DFT results

| crystal | space group | case | theory | remark | magnetic moment [μB/atom] |
|---|---|---|---|---|---|
| VTe2 | R3m | sheet, 2 layers | vdW-DF2 | - | 0.32 |
| TaMn2S6 | C2/m, #12 | sheet, 1-layer slab | DFT-r2SCAN | doubtful: the k-mesh, or the interpolation on it, may be too coarse | 0.58 |
| copper(II) tantalate | P-1, #2 | (001) face, film 5.9 angstroms in thickness | DFT-PBEsol | not the ground state | 0.11 |
| CrTiSiN | R3m, #160 | (11-20) face, film 8.7 angstroms in thickness | GAM | - | 0.74 |
| Fe3Pt2Ni | C2/m, #12 | (100) face, film 6.4 angstroms in thickness | GAM | - | 1.75 |
| Ba2RuAlO6 | Fm-3m, #225 | - | DFT-HSE06 | not the ground state | 0.30 |
| Ni4SnSiO8 | F-43m, #216 | - | DFT-r2SCAN | - | 0.57 |
| NbCo5 | Cmmm, #65 | - | SCAN+rVV10 | - | 1.09 |
| MnCoPtAl | F-43m | (110) surface, 8.4 Å film | LDA (VWN) | - | 1.17 |
| VZnGa2 | I-4m2, #119 | (100) face, film 5.4 angstroms in thickness | DFT-HSE06 | - | 0.68 |
| NbInS2 | - | (11-20) film, ca. 8 Å thick, outermost niobium exchanged for vanadium | DFT-PBEsol | - | 0.15 |
| manganese titanate | Pnma, #62 | - | DFT-r2SCAN | not the ground state | 1.00 |
| Mn2Ir | - | (010) film, about 7 Å thick, with Pt for the outermost Ir | DFT-HSE06 | - | 2.93 |
| Ni4Au3 | I4/mmm, #139 | (100) face, film 5.5 angstroms in thickness | DFT-PBEsol | - | 0.39 |
| MnFeAl | P4/nmm, #129 | (100) face, film 4.2 angstroms in thickness | PBEsol+SOC | - | 1.61 |
| gadolinium disulfide | P2_1/c, #14 | - | DFT-r2SCAN | - | 2.33 |